clean (0001) surface of ruthenium, RuO4 adsorbed on a full inhibitor layer of 1-hexyne (bound by BuCCH → C6H9* + ½ H2; 6.3 per nm²), slab cell with a surface area of 1.57 nm² by transition-state theory on rev-vdW-DF2//r²SCAN+rVV10 (remark: not checked against measurements; the adsorbed precursor is ionized, so this holds only at about one per cell; with estimated vibrations) → Arrhenius activation energy of molecular desorption (250 °C) 0.59 eV, log10 of the rate constant of molecular desorption in s⁻¹ (150 °C) 8.4, log10 of the rate constant of molecular desorption in s⁻¹ (250 °C) 9.7, log10 of the rate constant of molecular desorption in s⁻¹ (350 °C) 10.6
clean (110) surface of tungsten, MoCl5 adsorbed on a full inhibitor layer of 1-octanethiol (bound by OctSH → C8H17S* + ½ H2; 6.1 per nm²), less one molecule per cell,, slab cell with a surface area of 1.48 nm² by transition-state theory on rev-vdW-DF2//r²SCAN+rVV10 (remark: not checked against measurements; it binds more strongly between the inhibitors; the adsorbed precursor is ionized, so this holds only at about one per cell; with estimated vibrations) → Arrhenius activation energy of molecular desorption (400 °C) 0.84 eV, log10 of the rate constant of molecular desorption in s⁻¹ (250 °C) 8.7, log10 of the rate constant of molecular desorption in s⁻¹ (400 °C) 10.5, log10 of the rate constant of molecular desorption in s⁻¹ (550 °C) 11.7
amorphous HfO₂ with 6.7 OH/nm², ZrCl4 adsorbed on a full inhibitor layer of butanethiol (bound by BuSH + OH* → C4H9S* + H2O; 3.3 per nm²), slab cell with a surface area of 1.19 nm² by transition-state theory on HSE06-D3(BJ)//r²SCAN+rVV10 (remark: not checked against measurements; one patch of a glass that a learned potential made; with estimated vibrations) → Arrhenius activation energy of molecular desorption (250 °C) 1.70 eV, log10 of the rate constant of molecular desorption in s⁻¹ (150 °C) -1.2, log10 of the rate constant of molecular desorption in s⁻¹ (250 °C) 2.7, log10 of the rate constant of molecular desorption in s⁻¹ (350 °C) 5.3
amorphous SiO₂ functionalized with 4.1 Si-CH₃ groups per square nanometer, bis(ethylbenzene)molybdenum adsorbed, slab cell with a surface area of 1.45 nm² by transition-state theory on HSE06-D3(BJ)//r²SCAN+rVV10 (remark: not checked against measurements; one patch of a glass that a learned potential made; the slab may have a lower form) → Arrhenius activation energy of molecular desorption (250 °C) 0.70 eV, log10 of the rate constant of molecular desorption in s⁻¹ (150 °C) 9.5, log10 of the rate constant of molecular desorption in s⁻¹ (250 °C) 11.1, log10 of the rate constant of molecular desorption in s⁻¹ (350 °C) 12.2, log10 of the rate constant of molecular desorption in s⁻¹ (450 °C) 13.0